Calculated properties

the gas-phase dissociative ionization e⁻ + BMe2(OAc) → BMe2 + OAc⁺ (rearranged) + 2 e⁻
functional: PBE0-D3(BJ)//ωB97X-D3(BJ)
remark: not checked against measurements
0 K thermochemical limit for the reaction: 13.36 eV

PH* + * → H* + P* on Si-terminated NiSi2(111), with * a surface site
functional: optB88-vdW//rev-vdW-DF2
remark: the same calculation in rev-vdW-DF2 missed its lab check
activation energy (Ea) relative to the adsorbed reactant state: 0.17 eV